Calculated properties

Formula; System; Functional; Remark; Formation energy relative to 0.875 perovskite SrTiO3 + 0.125 perovskite NdAlO3 [meV per formula unit]
SrTiO3 (perovskite, 8 f.u. cell, 1 Nd in place of Sr, 1 Al in place of Ti); one quasi-random structure, cell and atomic positions fully optimized; GGA-PBEsol; not checked against measurements; 37.2